First-principles data

1. Ca2Cu7Al3 (P2/m), Si substituting for Al (next to 2 Al and 6 Cu), 1 in 6: r2SCAN meta-GGA lattice constant a 5.164 Å, b-axis length 4.060 Å, c 8.894 Å, average nearest-neighbor distance at the 8-coordinate dopant site 2.539 Å, change in average atomic volume -1.105 %
2. hexagonal ScInS₂ (scandium indium sulfide) (#194), (112̄0)-oriented surface, 9.2 Å thick: HSEsol calculated band-gap energy 1.74 eV
3. monoclinic Rb₂CdZn₂O₄ (rubidium cadmium zinc oxide) (#12), (1 1 0)-oriented surface, 9.8 Å thick: DFT (PBEsol) conduction band minimum below the vacuum level 2.43 eV
4. hexagonal intermetallic Hf₅Sn₃ (#193), neutral B interstitial defect (Bᵢ), calculated in a cell of 32 atoms: r2SCAN meta-GGA D(E) averaged from about 0.4 eV below to about 0.4 eV above EF 0.525 states/eV per atom
5. orthorhombic Co2 Ge1 N1 Sr1 (#63), neutral Co-on-Ge antisite (Co_Ge), calculated in a cell of 30 atoms: r2SCAN meta-GGA (remark: doubtful) average nearest-neighbor outward relaxation at the defect site -0.043 Å, max. displacement of host atoms 0.076 Å
6. tetragonal intermetallic FeCo₂Ni₂ (#107), (1 1 0)-oriented surface, 3.5 Å thick: PBEsol+DMFT largest persistent d-electron local moment in the paramagnet 2.685 μ_B, maximum equal-time d-shell moment 2.853 μ_B
7. tetragonal intermetallic HfZr₂Ga₂ (#127), Zn replacing Ga (Zn_Ga), 1 in every 12 substituted: r2SCAN meta-GGA lattice constant a 7.269 Å, c 3.721 Å, average nearest-neighbor distance at the 9-coordinate dopant site 2.827 Å, change in average atomic volume 0.007 %
8. tetragonal Cd4 Fe1 O1 Te4 (#82): DFT (PBEsol) magnetic moment per atom 0.40 μ_B/atom
9. CdHgSSe (Cm), Bi substituting for S (site 1 of 4), 1 in 8: DFT (PBEsol) substitutional energy 1.99 eV
10. In3Ga3SSe5 (Cm), sheet, 1 layer: HISS calculated band-gap energy 2.76 eV
11. monoclinic B3 Ca4 Lu1 O10 (#8), neutral O vacancy (V_O) (site 4 of 6), calculated in a cell of 36 atoms: DD-RSH-CAM calculated largest gap near EF 5.228 eV, calculated HOMO-LUMO gap 5.228 eV
12. monoclinic S2 Se1 Te2 Zn5 (#8), (0 1 0)-oriented surface, 8.1 Å thick: GAM conduction band minimum below the vacuum level 3.42 eV
13. tetragonal SrPdCuGe₂ (strontium palladium copper germanide) (#119): DFT (PBEsol) calculated band-gap energy 0.00 eV
14. trigonal HgZn₅S₆ (mercury zinc sulfide) (#156), neutral Zn vacancy (V_Zn) (site 3 of 5), calculated in a cell of 36 atoms: MS1 calculated largest gap near EF 1.548 eV, calculated HOMO-LUMO gap 0.000 eV
15. trigonal ordered Ta₀.₅Nb₀.₅C (#157), neutral Ta vacancy (V_Ta) (3-fold site), calculated in a cell of 36 atoms: HSE06 hybrid DFT D(E) averaged from about 0.4 eV below to about 0.4 eV above EF 0.302 states/eV per atom
16. tetragonal intermetallic LaYPd₂ (#123), neutral Pd-on-Y antisite (Pd_Y), supercell size: 32 atoms, reference: pure elements: DFT (PBEsol) (remark: doubtful) formation energy E_f 0.86 eV
17. Ca5ZnO6 (C2/m), (010) surface, 14.9 Å film: r²SCAN+D3(BJ) calculated band-gap energy 2.38 eV
18. orthorhombic Ti₃IrO (titanium iridium oxide) (#63), (1 1 0)-oriented surface, 11.4 Å thick: BLYP (remark: doubtful: it includes the strain energy of another functional's geometry) surface energy 1.78 J/m^2
19. monoclinic Al1 Ga2 N1 P2 (#8), neutral Ga self-interstitial (Gaᵢ), supercell size: 36 atoms, reference: pure elements: DFT-LDA (remark: doubtful: it includes the strain energy of another functional's geometry) formation energy E_f 0.93 eV
20. monoclinic Al4 As3 B2 Sb3 (#8), Ge replacing Sb (Ge_Sb) (site 2 of 3), 1 in every 9 substituted: HSE06 hybrid DFT (remark: doubtful: it includes the strain energy of another functional's geometry) substitutional energy 0.46 eV
21. tetragonal As2 Si1 Sr1 (#122), (1 1 0)-oriented surface, 5.0 Å thick: HSE06 hybrid DFT surface energy 0.51 J/m^2
22. β-FeSi₂, Zn replacing Si (Zn_Si) (site 1 of 2), 1 in every 16 substituted: vdW-DF2 (remark: doubtful: the moment doesn't fit the electron count, so bands are partly filled on this k-mesh) net spin magnetic moment per cell 1.019 μ_B, largest single-site spin moment (m_max) 0.581 μ_B
23. tetragonal CaZn₄Si₃ (calcium zinc silicide) (#123): DFT-LDA ΔEf -0.18 eV atom⁻¹
24. monoclinic KAuS₃ (potassium gold sulfide) (#15): HSE06 hybrid DFT average volume per atom 29.8 Å^3/atom
25. orthorhombic Hf₃Pd₄Bi₂Sb₂ (hafnium palladium bismuth antimonide) (#42), neutral Hf self-interstitial (Hfᵢ), supercell size: 33 atoms, reference: pure elements: r2SCAN meta-GGA formation energy E_f 1.00 eV
26. tetragonal Hf₄MoGe₃ (hafnium molybdenum germanide) (#140), (1 0 1)-oriented surface, 4.7 Å thick: r2SCAN meta-GGA surface energy 1.83 J/m^2
27. monoclinic ordered Cd₀.₅Zn₀.₅S (#8), (0 1 0)-oriented surface, 9.8 Å thick: r²SCAN+D4 surface energy 0.59 J/m^2
28. In5AsSb4 (I-4), (100) surface, 5.1 Å film: r²SCAN+D4 surface energy 0.81 J/m^2
29. trigonal In₂GaSb₃ (indium gallium antimonide) (#156), B replacing Ga (B_Ga) (site 1 of 2), 1 in every 8 substituted: vdW-DF-cx (remark: doubtful: it includes the strain energy of another functional's geometry) substitutional energy 2.22 eV
30. monoclinic intermetallic Ag₂Cu₃In (#8), (0 1 0)-oriented surface, 7.6 Å thick: HSE06 hybrid DFT (remark: doubtful) D(E) averaged from about 0.2 eV below to about 0.2 eV above EF 0.327 states/eV per atom
31. davemaoite (CaSiO₃) (#221), Hf replacing Ca (Hf_Ca), 1 in every 8 substituted: N12 (remark: doubtful: the cell's symmetry or starting geometry may have kept it from a lower structure) substitutional energy 6.41 eV
32. monoclinic Pt3 S2 Se2 Te2 (#8), (0 1 0)-oriented surface, 7.7 Å thick: DFT-LDA work function φ 5.35 eV